Simulation summary

crystal & space group & case & functional & remark & result \\
\hline
Mn2Fe2Co & I4/mmm & Mg substituting for Mn, 1 in 10 & DFT-PBEsol & - & density of states within about 0.4 eV of the Fermi level 1.167 states/eV per atom; spin polarisation near the Fermi level 14.83 %; net spin moment of the cell 40.66 μB; largest spin moment on one atom 2.576 μB \\
Ge$_{3}$Si$_{3}$V$_{2}$W & C2 & - & DFT (LDA) & - & density of states within about 0.4 eV of the Fermi level 0.439 states/eV per atom \\
iron(II) niobate(0 1 0) surface & C2/m & d$_{slab}$ = 5.6 Å & DFT-PBEsol & - & largest spin moment on one atom 3.394 μB \\
Ag$_{7}$Al & P$\bar{1}$ & v$_{\mathrm{Ag}}^{0}$ center (site 3 of 4), simulation box of 24 atoms & hybrid DFT (HSE06) & - & density of states within about 0.4 eV of the Fermi level 0.244 states/eV per atom \\
AgAuNi$_{2}$Sn$_{4}$(0 1 0) surface & C2/m & d$_{slab}$ = 10.2 Å & hybrid DFT (HSE06) & - & work function 4.52 eV \\
Sb$_{2}$Se$_{2}$Te & R$\bar{3}$m & O$_{\mathrm{Se}}$ center, substitution level 1/14 & r2SCAN0 & - & calculated widest gap near the Fermi level 1.533 eV; calculated gap between filled and empty levels 1.533 eV \\
Hf3CN2 & P-1 & neutral Hf vacancy (site 1 of 4), 24-atom cell & DFT-PBEsol & - & density of states within about 0.4 eV of the Fermi level 0.181 states/eV per atom \\
BaCa$_{2}$MgO$_{8}$Si$_{2}$ & P$\bar{3}$ & Na$_{\mathrm{Ca}}$ center, substitution level 1/6 & PET-OMat-S (machine-learned potential) & - & substitution energy 3.38 eV \\
CaFeGe$_{2}$Ir & I$\bar{4}$m2 & Ba$_{\mathrm{Ca}}$ center, substitution level 1/5 & DFT (r2SCAN) & - & lattice constant a 4.110 Å; lattice constant c 10.76 Å; mean distance from the doped site to its 16 nearest neighbours 3.317 Å; change in volume per atom 3.363 % \\
ordered Cd$_{0.5}$Hg$_{0.25}$Zn$_{0.25}$Te & Amm2 & Se$_{\mathrm{Te}}$ center (next to 2 Cd and 2 Hg), substitution level 1/16 & hybrid DFT (HSE06) & - & calculated widest gap near the Fermi level 1.062 eV; calculated gap between filled and empty levels 1.062 eV \\
MoS$_{12}$WY$_{5}$ & C2 & - & MVS & - & spin polarisation near the Fermi level 79.94 %; largest spin moment on one atom 0.866 μB \\
HgRb$_{6}$S$_{4}$ & P6$_{3}$mc & Au$_{\mathrm{Hg}}$ center, substitution level 1/4 & PBE0-1/3 & doubtful & calculated widest gap near the Fermi level 1.989 eV \\